{"compound": "ordered WSe₁.₅Te₀.₅", "space_group": "P3m1", "system": "uniaxially strained by -2% along [112̄0]", "method": "optB88-vdW", "remark": "doubtful", "m_e* [mₑ]": 0.54}
{"compound": "niobium oxide Nb₂O₅", "space_group": "Pmm2", "system": "(010) plane strained biaxially by -1%", "method": "PBEsol", "m_e* [mₑ]": 0.54, "experimental value": "unstrained Nb2O5 (phase not stated): electron mass 3 m_e (density-of-states)"}
{"compound": "ordered Sc₀.₅In₀.₅N", "space_group": "Pna2₁", "method": "WC", "m_e* [mₑ]": 0.52}
{"compound": "BN", "space_group": "P6̄m2", "system": "(0001) plane strained biaxially by -3%", "method": "GFN1-xTB (tight binding)", "remark": "doubtful", "m_e* [mₑ]": 1.49}